Calculated properties

Within full matrix elements in PBEsol, on HSE06's bands, LaZnPO (P4/nmm) is found to have an electron mobility from full matrix elements of 170 cm²/(V s).